{"formula": "Y-Zr-Zn compound Y5ZrZn4", "sg": "P4/mmm, tetragonal", "xc": "DFT-r2SCAN", "electronic density of states at the Fermi level N(E_F) [per eV per atom]": 0.91}
{"formula": "Ba4SnP (barium tin phosphide)", "sg": "P4/mmm, tetragonal", "xc": "DFT-r2SCAN", "elastic constant C11 [GPa]": 40.5, "elastic constant C12 [GPa]": 23.7, "elastic constant C13 [GPa]": 11.4, "elastic constant C33 [GPa]": 55.3, "elastic constant C44 [GPa]": 6.7, "elastic constant C66 [GPa]": 20.6}
{"formula": "HfZr2TaN4", "sg": "P2/m", "xc": "DFT-r2SCAN", "G [GPa]": 160, "tensile modulus [GPa]": 405, "Poisson's coefficient ν": 0.27, "calculated density [g/cm^3]": 10.8, "inverse volume compressibility [GPa]": 287, "A_U": 0.70}
{"formula": "TbAu2Si2 (terbium gold silicide)", "sg": "I4/mmm, tetragonal", "xc": "DFT-r2SCAN", "electronic density of states at the Fermi level N(E_F) [per eV per atom]": 0.23}
{"formula": "monazite samarium(III) phosphate", "xc": "DFT-r2SCAN", "mean atoms-in-molecules (AIM) charge on Sm [e]": 2.34, "mean atoms-in-molecules (AIM) charge on P [e]": 3.88, "mean atoms-in-molecules (AIM) charge on O [e]": -1.55}
{"formula": "TlTaTeO6", "sg": "P312", "xc": "DFT-r2SCAN", "ΔE_f [eV atom⁻¹]": -1.80}
{"formula": "Br2CdClK", "sg": "P21/m, monoclinic", "xc": "r2SCAN+rVV10", "electron effective mass [m₀]": 0.41}
{"formula": "Y-Pd-Zn-Al compound Y2PdZn3Al4", "sg": "P-4m2, tetragonal", "xc": "DFT-r2SCAN", "abs. cross section per particle volume (small sphere in water, 400–700 nm) [μm²/μm³]": 15, "abs. cross section per particle volume (small sphere in water, 700–1350 nm) [μm²/μm³]": 6.3}
{"formula": "CsCe2AgS5", "sg": "I4/mcm", "xc": "r2SCAN+rVV10", "volume per atom [A^3/atom]": 24.5}
{"formula": "C8H14F2O5", "sg": "P-1", "xc": "r2SCAN+rVV10", "splitting of the top two valence bands [eV]": 0.00}
{"formula": "AsBa6Br3Te2", "sg": "C2/m, monoclinic", "xc": "r2SCAN+rVV10", "plasma frequency [eV]": 2.99, "√⟨v_F²⟩ [×10⁵ m/s]": 6.13, "figure of merit ρ_0λ [×10⁻¹⁶ Ω m²]": 34.5, "minimum plasma energy ħω_p [eV]": 2.81, "ħω_p (max) [eV]": 3.11, "product of bulk resistivity and mean free path (ρ_0λ) along the optimal axis [×10⁻¹⁶ Ω m²]": 32.6}
{"formula": "GdPSSe3", "sg": "P-1, triclinic", "xc": "r2SCAN+rVV10", "m_e* (23° from [110]) [m₀]": 0.68, "m_e* (27° from [1−1−1]) [m₀]": 0.87, "m_e* (23° from [001]) [m₀]": 2.4}
{"formula": "Li-Pb compound Li7Pb2", "sg": "P-3m1, trigonal", "xc": "DFT-r2SCAN", "mean atoms-in-molecules (AIM) charge on Li [e]": 0.85, "mean atoms-in-molecules (AIM) charge on Pb [e]": -2.96}
{"formula": "Fe-Zr-Al compound Fe2ZrAl", "sg": "Pmma, orthorhombic", "xc": "DFT-r2SCAN", "total magnetic moment per atom [μB per atom]": 0.00}
{"formula": "AsSSb2Y4", "sg": "P2/m, monoclinic", "xc": "r2SCAN+rVV10", "ρλ along the worst axis [×10⁻¹⁶ Ω m²]": 29.2}
{"formula": "Mg2AlTaN4 (magnesium aluminum tantalum nitride)", "sg": "Pmn21, orthorhombic", "xc": "DFT-r2SCAN", "elastic constant C44 [GPa]": 85.3, "elastic constant C55 [GPa]": 84.3, "elastic constant C66 [GPa]": 61.0}
{"formula": "Y-Ru-Al compound Y2Ru2Al", "sg": "C2/c, monoclinic", "xc": "DFT-r2SCAN", "Al-site V_zz [×10²¹ V/m²]": -2.91, "η_Q(Al)": 0.44, "size of the Al NMR quadrupolar coupling C_Q [MHz]": 10.3, "frequency of the uppermost Al NQR line [MHz]": 2.99}
{"formula": "CsMnTe2 (cesium manganese telluride)", "sg": "C2/m, monoclinic", "xc": "r2SCAN+rVV10", "total magnetic moment per atom [μB per atom]": 0.00}
{"formula": "Mg-Au-Ga compound Mg3Au4Ga7", "sg": "C2/m, monoclinic", "xc": "DFT-r2SCAN", "Re ε_r at 633 nm wavelength": -21, "ε_2 at 633 nm": 29}
{"formula": "Cu2Ga3Hf2NiZr", "sg": "Amm2, orthorhombic", "xc": "DFT-r2SCAN", "average interband contribution to Im(ε) in the 800–2500 nm range": 33}
{"formula": "RbUO3I", "sg": "P21/m", "xc": "r2SCAN+rVV10 shifted to the HSE06 gap", "refractive index at 589 nm in a direction 15° from the a axis": 1.97, "589 nm refractive index for polarization 27° off the c-axis": 2.19, "refractive index for 589 nm light polarised parallel to the b-axis": 2.26}
{"formula": "Nd2AuP2O", "sg": "C2/m", "xc": "DFT-r2SCAN", "calculated density [g/cm^3]": 7.72}
{"formula": "Yb-Hg compound YbHg3", "sg": "P63/mmc, hexagonal", "xc": "DFT-r2SCAN", "L* (CIELAB colour)": 86, "a*": -2, "b* coordinate in CIELAB colour space": -2, "CIELAB chroma C*": 2}
{"formula": "O6PbRaTe", "sg": "P312, trigonal", "xc": "DFT-r2SCAN", "formation energy relative to the convex hull [meV/atom]": 0.0, "E_coh [eV atom⁻¹]": 4.24, "calculated density [g/cm^3]": 7.00, "formation energy with SOC [eV atom⁻¹]": -1.583}